Simulation summary

## ordered Ga0.5Al0.5N (P3m1, no. 156), Fe substitutional on Ga (FeGa) (site 1 of 2), site fraction 1/8
DFT-r2SCAN results
a-axis length: 3.146 angstrom
length of lattice vector c: 10.19 angstrom
avg. dopant–NN distance (4 neighbors): 1.956 angstrom
change in cell volume per atom: 0.244 %

## WMoO6 (P21)
MACE-MPA-0 (machine-learned potential) results
mean atomic volume: 14.6 A^3/atom

## (110)-oriented AuGaLi surface (F-43m, no. 216), 6.4 Å thick layer
DFT-PBEsol results
E_vac − EF: 3.64 eV

## HfO2 (P42/nmc), (100) surface, 10.8 Å film
DFT-PBE results
ionization energy: 5.86 eV

## γ-O3W, neutral O vacancy defect (VO) (site 1 of 6), 32-atom simulation cell
DFT-PBEsol results
maximum host-atom displacement Δr_max: 0.430 angstrom

## (11-20)-oriented CuPt-ordered In0.5Ga0.5P surface, 4.1 Å thick layer
DFT-PBEsol results
CBM depth below vacuum: 3.71 eV

## (100)-oriented ordered Sr0.5Ca0.5H2 surface (Pmn21, no. 31), 7.5 Å thick layer
DFT-PBE results
slab thickness between the outermost nuclei: 6.257 angstrom
smallest interatomic separation: 2.166 angstrom

## KLaMoO4 (P4/nmm), Ga substituting for Mo, 1 in 4
DFT-PBEsol results
a-axis length: 3.915 angstrom
length of lattice vector c: 13.16 angstrom
avg. dopant–NN distance (6 neighbors): 2.091 angstrom
change in cell volume per atom: -0.624 %